At the r²SCAN on HSE06 geometries level, Al on Zr's site next to Ga on Zr's site in monoclinic ZrO2 (space group P21/c) (charge -1, spin 1/2, about C1 symmetry, nucleus: Zr with 7 O at 2.03 to 2.29 Å, 2.23 Å from the atom with the most spin) (remark: this charge is never the stable one; the isotropic part lacks core polarization; in a test radical the isotropic part was over 25% off the all-electron value) shows a Zr-91 spin-dipolar hyperfine constant A_dip (A∥ = A_iso + 2A_dip) of -0.61 MHz.